DFT results

We ran a fit to the RPA's screening (on r2SCAN's bands) on CdLa2O4 (space group Pnma) and found that its inverse range of the screening is 1.31 Å⁻¹.
When Cd3Cl8Na2 (space group R-3m) is calculated with a fit to the RPA's screening (on r2SCAN's bands), the inverse range of the screening is 1.26 Å⁻¹.